According to r2SCAN, orthorhombic Ca6AuZn5 (Cmmm) has a stiffness matrix element C11 of 77.4 GPa, a stiffness matrix element C12 of 14.4 GPa, a stiffness matrix element C13 of 28.3 GPa, a stiffness matrix element C22 of 76.4 GPa, a stiffness matrix element C23 of 27.0 GPa and a stiffness matrix element C33 of 62.9 GPa.